First-principles data

1. TiV2O7 in Pa-3: r2SCAN phonon cut-off frequency ν$_{max}$ 1050 cm-1, phonon band center 395 cm-1, Debye temperature from the mean phonon frequency 757 K, width of the widest forbidden frequency range between phonon bands 189 cm-1, zero-point vibrational energy (ZPVE) 73.4 meV/atom, specific heat capacity at constant volume c$_{V}$ (T = 298 K) 0.699 J/(g K)
2. Y4Fe3B6 in C2/m: r2SCAN phonon cut-off frequency ν$_{max}$ 841 cm-1, phonon band center 375 cm-1, Debye temperature from the mean phonon frequency 720 K, width of the widest forbidden frequency range between phonon bands 151 cm-1, zero-point vibrational energy (ZPVE) 69.8 meV/atom, specific heat capacity at constant volume c$_{V}$ (T = 298 K) 0.409 J/(g K)